HSE06 predicts that Pt5 W1 Zn4(110) (P4/mmm, tetragonal) (5.9 Å slab) has a near-Fermi-level density of states (DOS, window half-width ≈ 0.2 eV) of 0.304 states/eV per atom.